DFT results

formula; system; theory; remark; result
non-crystalline In–Ga–Zn oxide with [In]:[Ga]:[Zn] = 3:2:1; "O atom (bonded to 4 In; 3.69 Å from the defect) at an O vacancy (charge 0; the missing O was bonded to 2 In and 2 Ga; nearest metals In at 2.1 Å, In at 2.1 Å, Ga at 2.1 Å, Ga at 2.4 Å and In at 3.5 Å)"; LAK on r²SCAN geometries; "such values missed their lab check; a learned potential made the glass"; NQCC C_Q for ¹⁷O 2.59 MHz
In-Zn-O in the amorphous phase (In:Zn at. ratio 1:2); "O atom (bonded to 1 In and 3 Zn; 2.64 Å from the defect) (the higher in coupling of 2 such) at an O vacancy holding one H (charge -1; as H on metal; the missing O was bonded to 2 In and 2 Zn; nearest metals Zn at 1.9 Å, Zn at 2.0 Å, In at 2.2 Å, In at 2.4 Å and Zn at 3.3 Å)"; LAK on r²SCAN geometries; "such values missed their lab check; a learned potential made the glass; it may ionize in a larger cell; metals trap two of the electrons, and in HSE06 such forms are almost never as stable as charge +1"; NQCC C_Q for ¹⁷O 2.52 MHz
non-crystalline In–Ga–Zn oxide with [In]:[Ga]:[Zn] = 5:1:3; "O atom (bonded to 1 In and 3 Zn; 3.49 Å from the defect) at an O vacancy holding one H (charge +1; as H on metal; the missing O was bonded to 3 In and 1 Zn; nearest metals In at 2.0 Å, In at 2.4 Å, In at 2.5 Å, Zn at 2.9 Å and In at 3.4 Å)"; r²SCAN; "such values missed their lab check; a learned potential made the glass; the structure isn't a minimum in HSE06"; "NQCC C_Q for ¹⁷O 3.13 MHz; asymmetry parameter η of the electric field gradient tensor 0.38"
amorphous In-Ga-Zn oxide (In:Ga:Zn = 3:1:1); "O atom (neighbours In at 2.12 Å (which has 6 O), In at 2.13 Å (6 O), In at 2.14 Å (4 O); 2.59 Å from the defect) at interstitial H (charge -1; as H on metal; nearest metals In at 1.8 Å, Ga at 1.9 Å, In at 2.8 Å, In at 3.0 Å and In at 3.2 Å)"; HSE06 on r²SCAN geometries; "such values missed their lab check; a learned potential made the glass; usually not the lowest form at this charge"; "NQCC C_Q for ¹⁷O 4.90 MHz; asymmetry parameter η of the electric field gradient tensor 0.33"
a-Ga2O3; "O atom (bonded to 3 Ga; 3.14 Å from the defect) at an O vacancy (charge +2; the missing O was bonded to 3 Ga; nearest metals Ga at 1.9 Å, Ga at 2.1 Å, Ga at 2.3 Å, Ga at 3.0 Å and Ga at 3.1 Å)"; r²SCAN; "such values missed their lab check; a learned potential made the glass; includes a lasting rearrangement of the glass"; "NQCC C_Q for ¹⁷O 6.45 MHz; asymmetry parameter η of the electric field gradient tensor 0.16"
In-Zn-O in the amorphous phase (In:Zn at. ratio 1:1); "O atom (bonded to 3 In and 1 Zn; 3.63 Å from the defect) at interstitial H (charge +1; as a hydroxyl; nearest metals In at 2.5 Å, In at 2.6 Å, In at 2.9 Å, In at 3.2 Å and Zn at 3.2 Å)"; HSE06 on r²SCAN geometries; "such values missed their lab check; a learned potential made the glass; includes a lasting rearrangement of the glass"; NQCC C_Q for ¹⁷O -2.91 MHz
amorphous InGaZnO4 of low density (5.24 g/cm³); "O atom (bonded to 1 Ga and 2 Zn; 3.07 Å from the defect) at an O vacancy (charge +2; the missing O was bonded to 2 Ga and 1 Zn; nearest metals Zn at 2.8 Å, Ga at 3.0 Å, Ga at 3.1 Å, Ga at 3.1 Å and Zn at 3.1 Å)"; r²SCAN; "such values missed their lab check; a learned potential made the glass; includes a lasting rearrangement of the glass; the sign means little, as η is near 1"; "NQCC C_Q for ¹⁷O 5.25 MHz; asymmetry parameter η of the electric field gradient tensor 1"
non-crystalline In–Ga–Zn oxide with [In]:[Ga]:[Zn] = 2:1:2; "O atom (bonded to 3 In; 2.94 Å from the defect) at interstitial H (charge -1; as H on metal; nearest metals Zn at 1.6 Å, Ga at 1.8 Å, In at 3.0 Å, Zn at 3.5 Å and In at 3.5 Å)"; r²SCAN; "such values missed their lab check; a learned potential made the glass; usually not the lowest form at this charge; includes a lasting rearrangement of the glass"; "NQCC C_Q for ¹⁷O 5.56 MHz; asymmetry parameter η of the electric field gradient tensor 0.25"
non-crystalline In–Ga–Zn oxide with [In]:[Ga]:[Zn] = 10:1:1; "O atom (bonded to 2 In and 1 Ga; 3.20 Å from the defect) at an O vacancy (charge 0; the missing O was bonded to 2 In and 1 Ga; nearest metals Ga at 1.8 Å, In at 2.1 Å, In at 2.6 Å, In at 3.1 Å and In at 3.2 Å)"; r²SCAN; "such values missed their lab check; a learned potential made the glass; it may ionize in a larger cell"; "NQCC C_Q for ¹⁷O 4.86 MHz; asymmetry parameter η of the electric field gradient tensor 0.66"
amorphous In-Zn oxide (In:Zn = 5:1); "O atom (bonded to 3 In and 1 Zn; to 2 In and 1 Zn without the defect; 3.51 Å from the defect) at interstitial H (charge -1; as H on metal; nearest metals In at 1.9 Å, In at 2.3 Å, Zn at 2.6 Å, Zn at 2.9 Å and In at 3.2 Å)"; LAK on r²SCAN geometries; "such values missed their lab check; a learned potential made the glass; usually not the lowest form at this charge"; NQCC C_Q for ¹⁷O -1.57 MHz
In-Ga-O in the amorphous phase (In:Ga at. ratio 3:1); "O atom (bonded to 2 In and 1 Ga; 3.76 Å from the defect) at an O vacancy (charge +2; the missing O was bonded to 3 In; nearest metals In at 2.3 Å, In at 2.5 Å, In at 2.6 Å, In at 2.6 Å and Ga at 3.5 Å)"; HSE06 on r²SCAN geometries; "such values missed their lab check; a learned potential made the glass"; NQCC C_Q for ¹⁷O -3.83 MHz
non-crystalline In–Ga–Zn oxide with [In]:[Ga]:[Zn] = 1:3:2; O atom (bonded to 2 Ga and 1 Zn at 1.83 to 2.00 Å), defect-free, quenched sample 1; r²SCAN with semicore states; "such values missed their lab check; a learned potential made the glass"; NQCC C_Q for ¹⁷O -6.33 MHz
amorphous In-Ga-Zn oxide (In:Ga:Zn = 2:1:1); "O atom (bonded to 3 In and 1 Ga; 2.78 Å from the defect) at an O vacancy holding one H (charge +1; as H on metal; the missing O was bonded to 3 In and 1 Zn; nearest metals In at 1.9 Å, In at 2.2 Å, In at 2.3 Å, Ga at 3.5 Å and Zn at 3.5 Å)"; LAK on r²SCAN geometries; "such values missed their lab check; a learned potential made the glass; includes a lasting rearrangement of the glass"; NQCC C_Q for ¹⁷O 2.47 MHz
amorphous In-Ga-Zn oxide (In:Ga:Zn = 2:2:1); O atom (bonded to 1 In, 1 Ga and 2 Zn at 1.88 to 2.24 Å), defect-free, quenched sample 5; r²SCAN with semicore states; "such values missed their lab check; a learned potential made the glass"; NQCC C_Q for ¹⁷O 4.12 MHz
amorphous In-Zn oxide (In:Zn = 2:1); "O atom (bonded to 2 In and 2 Zn; 3.16 Å from the defect) at an O vacancy (charge +2; the missing O was bonded to 1 In and 3 Zn; nearest metals Zn at 2.0 Å, Zn at 2.0 Å, Zn at 2.3 Å, In at 2.7 Å and In at 3.3 Å)"; r²SCAN; "such values missed their lab check; a learned potential made the glass"; "NQCC C_Q for ¹⁷O 0.90 MHz; asymmetry parameter η of the electric field gradient tensor 0.61"
amorphous In-Ga-Zn oxide (In:Ga:Zn = 1:3:6); "O atom (of a hydroxyl; neighbours Zn at 1.97 Å (which has 4 O), In at 2.15 Å (5 O); H at 0.970 Å; 0.97 Å from the defect) at interstitial H (charge +1; as a hydroxyl; nearest metals Zn at 2.5 Å, In at 2.5 Å, Zn at 2.8 Å, In at 2.8 Å and Zn at 2.8 Å)"; LAK on r²SCAN geometries; "such values missed their lab check; a learned potential made the glass; the sign means little, as η is near 1"; "NQCC C_Q for ¹⁷O -7.47 MHz; asymmetry parameter η of the electric field gradient tensor 0.77"
a-In2O3; "O atom (bonded to 4 In; 3.33 Å from the defect) at an O vacancy holding one H (charge +1; as H on metal; the missing O was bonded to 3 In; nearest metals In at 1.9 Å, In at 2.3 Å, In at 2.4 Å, In at 3.4 Å and In at 4.0 Å)"; HSE06 on r²SCAN geometries; "such values missed their lab check; a learned potential made the glass"; NQCC C_Q for ¹⁷O 4.86 MHz
In-Ga-O in the amorphous phase (In:Ga at. ratio 2:1); "O atom (bonded to 1 In and 2 Ga; 2.89 Å from the defect) at an O vacancy (charge +2; the missing O was bonded to 1 In and 2 Ga; nearest metals Ga at 2.1 Å, In at 2.4 Å, Ga at 2.6 Å, In at 3.3 Å and In at 3.3 Å)"; r²SCAN; "such values missed their lab check; a learned potential made the glass; the sign means little, as η is near 1"; "NQCC C_Q for ¹⁷O -4.47 MHz; asymmetry parameter η of the electric field gradient tensor 0.98"
amorphous Ga-Zn oxide (Ga:Zn = 1:1); "O atom (bonded to 1 Ga and 2 Zn; 3.83 Å from the defect) at interstitial H (charge +1; as a hydroxyl; nearest metals Ga at 2.4 Å, Ga at 2.6 Å, Zn at 2.6 Å, Zn at 2.6 Å and Zn at 2.6 Å)"; LAK on r²SCAN geometries; "such values missed their lab check; a learned potential made the glass; includes a lasting rearrangement of the glass; the sign means little, as η is near 1"; NQCC C_Q for ¹⁷O 4.35 MHz
non-crystalline In–Ga–Zn oxide with [In]:[Ga]:[Zn] = 3:1:2; "O atom (bonded to 1 Ga and 3 Zn; 3.64 Å from the defect) at an O vacancy (charge 0; the missing O was bonded to 2 In and 1 Ga; nearest metals Ga at 1.5 Å, In at 1.8 Å, In at 2.5 Å, Ga at 3.4 Å and Zn at 3.5 Å)"; LAK on r²SCAN geometries; "such values missed their lab check; a learned potential made the glass"; NQCC C_Q for ¹⁷O 0.92 MHz
amorphous In-Ga oxide (In:Ga = 1:1); "O atom (bonded to 1 In and 2 Ga; to 1 In and 3 Ga without the defect; 3.25 Å from the defect) at interstitial H (charge +1; as a hydroxyl; nearest metals Ga at 2.4 Å, In at 2.7 Å, Ga at 2.8 Å, In at 2.9 Å and In at 3.1 Å)"; LAK on r²SCAN geometries; "such values missed their lab check; a learned potential made the glass; includes a lasting rearrangement of the glass"; NQCC C_Q for ¹⁷O 3.64 MHz
non-crystalline In–Ga–Zn oxide with [In]:[Ga]:[Zn] = 1:2:1; "O atom (bonded to 1 Ga and 2 Zn; 3.62 Å from the defect) at an O vacancy (charge +2; the missing O was bonded to 1 In, 2 Ga and 1 Zn; nearest metals Ga at 2.4 Å, Zn at 2.5 Å, In at 2.5 Å, Ga at 2.8 Å and Ga at 3.6 Å)"; HSE06 on r²SCAN geometries; "such values missed their lab check; a learned potential made the glass"; NQCC C_Q for ¹⁷O 5.91 MHz
non-crystalline In–Ga–Zn oxide with [In]:[Ga]:[Zn] = 5:1:6; "O atom (bonded to 2 In and 2 Zn; 2.52 Å from the defect) at an O vacancy (charge 0; the missing O was bonded to 2 In and 2 Zn; nearest metals In at 1.6 Å, Zn at 1.8 Å, Zn at 2.1 Å, In at 2.3 Å and Ga at 3.7 Å)"; HSE06 on r²SCAN geometries; "such values missed their lab check; a learned potential made the glass"; NQCC C_Q for ¹⁷O -2.80 MHz
amorphous In-Ga oxide (In:Ga = 1:2); "O atom (bonded to 3 In and 1 Ga; 3.49 Å from the defect) at interstitial H (charge -1; as a hydroxyl; nearest metals Ga at 2.3 Å, Ga at 2.6 Å, Ga at 2.7 Å, In at 2.8 Å and Ga at 3.1 Å)"; LAK on r²SCAN geometries; "such values missed their lab check; a learned potential made the glass; metals trap two of the electrons, and in HSE06 such forms are almost never as stable as charge +1; includes a lasting rearrangement of the glass"; NQCC C_Q for ¹⁷O 2.48 MHz
amorphous In-Ga-Zn oxide (In:Ga:Zn = 1:4:1); "O atom (neighbours Ga at 1.81 Å (which has 4 O), Ga at 1.90 Å (3 O), Ga at 2.04 Å (5 O); 2.89 Å from the defect) at an O vacancy (charge 0; the missing O was bonded to 1 In and 2 Ga; nearest metals Ga at 1.3 Å, Ga at 1.6 Å, In at 2.2 Å, In at 3.4 Å and Ga at 3.4 Å)"; r²SCAN; "such values missed their lab check; a learned potential made the glass"; "NQCC C_Q for ¹⁷O 5.48 MHz; asymmetry parameter η of the electric field gradient tensor 0.36"
non-crystalline In–Ga–Zn oxide with [In]:[Ga]:[Zn] = 2:3:1; "O atom (bonded to 1 In, 1 Ga and 1 Zn; 3.83 Å from the defect) at an O vacancy holding one H (charge -1; as H on metal; the missing O was bonded to 2 In, 1 Ga and 1 Zn; nearest metals In at 1.5 Å, In at 1.8 Å, In at 2.6 Å, In at 2.8 Å and Ga at 3.4 Å)"; HSE06 on r²SCAN geometries; "such values missed their lab check; a learned potential made the glass; metals trap two of the electrons, and in HSE06 such forms are almost never as stable as charge +1"; NQCC C_Q for ¹⁷O -4.99 MHz
Ga-Zn-O in the amorphous phase (Ga:Zn at. ratio 5:1); "O atom (bonded to 3 Ga; 3.29 Å from the defect) at an O vacancy (charge 0; the missing O was bonded to 3 Ga; nearest metals Ga at 1.6 Å, Ga at 1.6 Å, Ga at 2.3 Å, Ga at 3.3 Å and Ga at 3.7 Å)"; LAK on r²SCAN geometries; "such values missed their lab check; a learned potential made the glass"; NQCC C_Q for ¹⁷O 5.92 MHz
In-Zn-O in the amorphous phase (In:Zn at. ratio 1:3); "O atom (bonded to 1 In and 3 Zn; to 1 In and 2 Zn without the defect; 3.38 Å from the defect) at an O vacancy (charge 0; the missing O was bonded to 1 In and 3 Zn; nearest metals Zn at 1.8 Å, Zn at 1.8 Å, Zn at 1.8 Å, In at 2.2 Å and Zn at 3.1 Å)"; LAK on r²SCAN geometries; "such values missed their lab check; a learned potential made the glass; includes a lasting rearrangement of the glass"; NQCC C_Q for ¹⁷O 1.71 MHz
non-crystalline In–Ga–Zn oxide with [In]:[Ga]:[Zn] = 4:1:1; "O atom (bonded to 3 In and 1 Zn; 2.63 Å from the defect) at an O vacancy holding two H (charge +2; as one H on metal and a hydroxyl; the missing O was bonded to 3 In and 1 Zn; nearest metals Zn at 1.9 Å, In at 2.1 Å, In at 2.2 Å, In at 2.4 Å and In at 3.6 Å)"; HSE06 on r²SCAN geometries; "such values missed their lab check; a learned potential made the glass"; NQCC C_Q for ¹⁷O 5.39 MHz